{"compound": "ordered Mg0.75Zn0.25O", "space_group": "P-6m2", "system": "+3% uniaxial strain parallel to [11-20]", "method": "vdW-DF-cx", "calculated bandgap [eV]": 2.31}